DFT results

- AlS in R3m: hybrid DFT (HSE06) calculated bandgap energy 2.65 eV
- BaGe4O9 in P321: a fit to the RPA's screening (on r2SCAN's bands) reciprocal screening length 1.37 Å⁻¹